Calculated properties

amorphous indium gallium oxide with an atomic In:Ga ratio of 1:1, O atom (of a hydroxyl; neighbours In at 2.13 Å (which has 5 O), In at 2.26 Å (6 O), In at 2.56 Å (6 O); H at 0.979 Å; 0.98 Å from the defect) at interstitial H (charge -1; as a hydroxyl; nearest metals In at 2.7 Å, In at 2.7 Å, Ga at 2.9 Å, In at 3.0 Å and In at 3.0 Å)
functional: r²SCAN ΔSCF
remark: a learned potential made the glass; metals trap two of the electrons, and in HSE06 such forms are almost never as stable as charge +1; without the cell's charged background, about 0.2 eV higher per unit of positive charge
core-level O 1s binding-energy shift (relative to its element's mean in the defect-free film): 1.05 eV

amorphous gallium zinc oxide with an atomic Ga:Zn ratio of 1:1, hydroxyl's O at interstitial H (charge -1; with two electrons trapped on metals)
functional: HSE06 ΔSCF on r²SCAN geometries
remark: a learned potential made the glass; without the cell's charged background, about 0.2 eV higher per unit of positive charge; some sites may ionize in a larger cell; most sites include a lasting rearrangement of the glass; most sites are probably less stable than at charge +1
core-level O 1s binding-energy shift (relative to its element's mean in the defect-free film, mean over 8 sites): 0.87 eV
core-level O 1s binding-energy shift (relative to its element's mean in the defect-free film, lowest of 8 sites): 0.38 eV
core-level O 1s binding-energy shift (relative to its element's mean in the defect-free film, highest of 8 sites): 1.21 eV

a-In–Ga–Zn–O with cation ratio In:Ga:Zn = 2:3:1, O atom (neighbours Ga at 1.87 Å (which has 3 O), Ga at 1.90 Å (5 O), Ga at 1.96 Å (5 O); 3.82 Å from the defect) at an O vacancy holding one H (charge -1; as H on metal; the missing O was bonded to 1 In and 2 Ga; nearest metals Ga at 2.0 Å, In at 2.1 Å, Ga at 2.2 Å, Ga at 2.6 Å and Ga at 3.4 Å)
functional: LAK ΔSCF on r²SCAN geometries
remark: not checked against measurements; a learned potential made the glass; it may ionize in a larger cell; metals trap two of the electrons, and in HSE06 such forms are almost never as stable as charge +1; without the cell's charged background, about 0.2 eV higher per unit of positive charge
core-level O 1s binding-energy shift (relative to its element's mean in the defect-free film): -0.60 eV

amorphous HfO2 capacitor with TaN(001) electrodes, O atom (bonded to 5 Hf at 2.24 to 2.70 Å; 4.3 Å into the amorphous HfO2 from the electrode's outer plane) in a stack
functional: PBEsol ΔSCF on r²SCAN geometries
remark: atoms' shifts narrowly missed their lab check; one small model of the interface; the shift's zero is unsure by a few tenths of an eV
core-level O 1s binding-energy shift (relative to the mean line 3 to 5.5 Å from the metal in the amorphous HfO2): -0.04 eV
initial-state part of the O 1s shift (relative to the mean line 3 to 5.5 Å from the metal in the amorphous HfO2): 0.20 eV
final-state (screening) part of the O 1s shift (relative to the mean line 3 to 5.5 Å from the metal in the amorphous HfO2): -0.24 eV